compound & space group & case & method & remark & relative formation energy of Al (most stable site = 0) under extreme Ti-rich conditions, at which a native defect forms at no energy cost [eV] & relative formation energy of Al (most stable site = 0) under extreme Si-rich conditions, at which a native defect forms at no energy cost [eV] & formation energy relative to the most stable Al site, at the midpoint of the chemical potential range [eV] \\
\hline
titanium disilicide & Cmcm & Al dopant on a Si site, the 4c Si site whose nearest neighbor is Si at 2.51 Å & DFT (r2SCAN) & not checked against measurements & 0.00 & 0.00 & 0.00 \\